Computed values

| Formula | Symmetry | Case | Method | Remark | Result |
|---|---|---|---|---|---|
| Nb5S2 | No. 139 | - | r²SCAN+rVV10 | - | ΔEf -0.7 eV/atom |
| Cd4S2TeSe | I-4 | - | GGA-PBEsol | - | electron effective mass m* 0.07 m_0 |
| TiZrGe4 | No. 22 | - | AM05 | - | near-Fermi-level density of states (DOS, window half-width ≈ 0.4 eV) 0.374 states/eV per atom |
| SnCdCu2S2Se2 | No. 42 | substitutional Ga impurity at the Sn site, 1 in 4 | rMS-RPBEl | doubtful: it includes the strain energy of another functional's geometry | substitutional energy -0.5 eV |
| Mo3Ge2Si4(110) | No. 139 | 9.1 Å film | r²SCAN | - | surface energy σ 2.1 J/m^2 |
| AlCrTiC | No. 187 | - | r²SCAN | - | near-Fermi-level density of states (DOS, window half-width ≈ 0.4 eV) 0.678 states/eV per atom |
| CdHgZn3Te5 | R3m | (11-20) surface, 4.4 Å film | HSE06 | - | computed direct gap Eg,dir 2.733 eV |
| KFeCr2O8 | C2/m | neutral Fe interstitial, 36-atom cell | HSE06 | not the ground state | computed highest occupied to lowest unoccupied eigenvalue gap 0.665 eV; total magnetic moment per cell 19 μ_B; largest local spin magnetic moment μ_spin 4.120 μ_B |
| Sc6PAs5 | C2/m | - | HSE06 | - | near-Fermi-level density of states (DOS, window half-width ≈ 0.4 eV) 0.090 states/eV per atom |
| GeTiTe3 | No. 148 | - | rVV10 | - | net magnetization 0.0 Bohr magnetons per atom |
| Pb5Se2Te3(100) | No. 71 | 6.7 Å film | LDA | doubtful: the cells may differ in a second way, such as a distortion that only some of them made, so their differences needn't come from the stated change | EA 4.5 eV |
| Ni2TiZrGe2 | No. 115 | - | HSE06 | - | elastic Debye temperature θD 475.5 K |
| CaYAl2Si2 | C2/m | - | r²SCAN | - | bulk modulus 71 GPa |
| Sc7ZrMg6 | No. 38 | - | PET-MAD-S 1.6 (machine-learned potential) | - | Voigt–Reuss–Hill shear modulus 27.05 GPa; E_VRH 68.14 GPa; frequency of the highest optical mode at Γ in the computed cell 247.6 1/cm; ν_VRH 0.260; longitudinal sound speed in the polycrystalline material 5.507 km s⁻¹; vt (polycrystal) 3.139 km s⁻¹ |
| Ti2Ni2CuAl5 | P4/mbm | - | MACE-MPA-0 (machine-learned potential) | - | bulk modulus 137 GPa |
| Ni2Gd | No. 227 | substitutional La impurity at the Gd site, 1 in 8 | GGA-PBEsol | - | cell parameter a 7.096 Å; average distance from the dopant site to its 16 nearest neighbors 2.997 Å; change in cell volume per atom 0.821 % |